First-principles data

Formula	System	Functional	Remark	Result
CoFe	(11-20)-cut slab, around 9 angstroms thick, outermost iron swapped out for titanium	PBE	doubtful: the cells may differ in a second way, such as a distortion that only some of them made, so their differences needn't come from the stated change	work function Φ 3.6 eV
calcium dicarbide-II	N_{C} center, 1/16 substitution	PW91	-	computed widest gap in the density of states around EF 1.570 eV; computed energy gap between occupied and unoccupied states 0.000 eV